murdochite-type Mg<sub>6</sub>MnO<sub>8</sub> (+1% strain applied along the [001] axis) was studied in vdW-DF-C09, where its largest spin moment on one atom equals 2.734 μB.
Within HSE06+D3(BJ), LiCoCl<sub>3</sub> in Cmc2<sub>1</sub>, No. 36 (FM ordering) is found to have a largest spin moment on one atom of 2.644 μB.